Computed values

When a surface Hf atom (bonded to 5 F and 3 O; 2.1 Å below the adsorbate-free surface's top heavy atom; one of 2 alike) beside intact adsorbed TiCl4 on fluorinated monoclinic HfO$_{2}$($\bar{1}$11) surface (18.3 F/nm²) (0.76 nm⁻² coverage) is calculated with r²SCAN+rVV10 (remark: the surface is metastable, as it has a lower form; partly dissociated, with a bond stretched by over 18%; a bond of the surface opens), the minimum Hf–F bond length is 1.90 angstrom, the longest Hf–F bond length is 2.33 angstrom, the minimum Hf–O bond length is 1.95 angstrom and the longest Hf–O bond length is 2.23 angstrom.